| Formula | Space group | System | Functional | Result | experiment |
|---|---|---|---|---|---|
| wurtzite cadmium selenide | - | at 8 GPa | GW (G0W0 from PBE) | computed band gap 1.54 eV | CdSe (P63mc) at ambient pressure: band gap 1.74 eV (300 K) |
| GaIrRuMg | F-43m, #216 | - | PET-OMat-S (machine-learned potential) | bulk modulus 175 GPa | - |